wurtzite ZnO in P63mc, vacancy of Zn, charge -1, spin 1/2, about Cs symmetry, nucleus: Zn with 4 O at 1.94 to 2.00 Å, 2.0 Å from the atom with the most spin, mean of 2 alike by HSE06 (remark: the isotropic part lacks core polarization) -> isotropic ⁶⁷Zn hyperfine coupling a -18.4 MHz, axial ⁶⁷Zn hyperfine coupling b (A∥ = a + 2b) -1.69 MHz